reaction Ru(EtCp)(dmpd)* → Ru(EtCp)* + dmpd* on Ru(10-15) precovered with 5.9 NH per nm², 1.69 nm² cell, dmpd: 2,4-dimethylpentadienyl by optB88-vdW//rev-vdW-DF2 (remark: the same calculation in rev-vdW-DF2 missed its lab check on clean surfaces' barriers; the layer rearranges into a higher form than its reference, and a lower one may exist; the search may have missed a lower arrangement of the layer; the clean surface was searched harder than the layer) -> energy of the transition state less that on the clean surface, both relative to the gas 2.59 eV
N(CH$_{3}$)$_{3}$ release from AlH$_{3}$(N(CH$_{3}$)$_{3}$)* on Mo(110) precovered with 14.3 Al per nm², leaving AlH$_{3}$* and N(CH$_{3}$)$_{3}$*, lateral cell area: 1.12 nm² by r2SCAN+rVV10//rev-vdW-DF2 (remark: the same calculation in rev-vdW-DF2 missed its lab check on clean surfaces' barriers; the clean surface was searched harder than the layer) -> energy of the transition state less that on the clean surface, both relative to the gas 1.23 eV
the reaction Rh(acac)(CO)2* → Rh(acac)(CO)* + CO* on Rh(211) precovered with 5.6 Al per nm², 1.78 nm² cell, acac: acetylacetonate by optB88-vdW//rev-vdW-DF2 (remark: the same calculation in rev-vdW-DF2 missed its lab check on clean surfaces' barriers; the clean surface's value is doubtful; it binds differently on the clean surface) -> energy of the transition state less that on the clean surface, both relative to the gas -1.33 eV
elementary step IrF$_{6}$* → IrF$_{5}$* + F* on B-covered Ir(111) with 21.3 preadsorbed B atoms per nm², lateral cell area: 1.03 nm² by r2SCAN+rVV10//rev-vdW-DF2 (remark: the same calculation in rev-vdW-DF2 missed its lab check on clean surfaces' barriers; the surface itself rearranges; the search may have missed a lower arrangement of the layer; it binds differently on the clean surface) -> energy of the transition state less that on the clean surface, both relative to the gas -2.45 eV